Benchmark for KBH4 (F-43m)

### Formation energy
| source | value | notes |
|---|---|---|
| measured | -227 kJ/mol, or -0.392 eV/atom | formation enthalpy, cubic, 298 K |
| r2SCAN+rVV10 | -0.433 eV/atom | calculated |
| r²SCAN | -0.433 eV/atom | calculated |
| GGA-PBEsol | -0.385 eV/atom | calculated |

### Density
| source | value | notes |
|---|---|---|
| measured | 1.178 g/cm³ | cubic |
| r2SCAN+rVV10 | 1.1 g/cm³ | calculated |
| GGA-PBEsol | 1.11 g/cm³ | calculated |
| r²SCAN | 1.07 g/cm³ | calculated |